DFT results

crystal & space group & system & lab value & method & result \\
\hline
CdTe (110) & - & 11.7 Å film & CdTe (F-43m): electron affinity = 4.4 eV (approximate value) & LAK & E$_{vac}$ − E$_{CBM}$ 3.81 eV \\
1T-PtSe$_{2}$ & - & free-standing 2D crystal, 2 layers & - & rVV10 & E$_{vac}$ − E$_{CBM}$ 4.84 eV \\
As$_{3}$BiGa$_{4}$ & Pmm2, no. 25 & - & - & PW91 & DOS near E$_{F}$ (about ±0.4 eV) 0.038 states/eV per atom \\
rutile O$_{2}$Sn (110) & P4$_{2}$/mnm, no. 136 & 10.2 Å film & O2Sn (P42/mnm): electron affinity = 4.9 eV & revPBE+D3(BJ) & E$_{vac}$ − E$_{CBM}$ 6.39 eV \\